## CuIr₂P₂I₂ [F4̄3m, #216]
MACE-MPA-0 (machine-learned potential) results
lowest optical phonon frequency at Γ (imaginary shown as negative): -26.38 cm⁻¹

## Cd₂SeTe [P4̄m2, #115], -2.4% biaxial strain in the (001) plane, other dimensions held
PET-OMAD-S+D3(BJ) (machine-learned potential) results
lowest optical phonon frequency at Γ (imaginary shown as negative): 12.58 cm⁻¹